Calculated properties

| formula | symmetry | functional | median ħω of optical transitions [eV] |
|---|---|---|---|
| GaPbInF6 | P312 | HSE06+BSE | 5.505 |
| Pb2CuLiCl6 | R3 | PBEsol | 6.218 |
| POCl3 | Pmn21 | G0W0+BSE | 13.33 |
| BN | F-43m | revTPSS | 12.38 |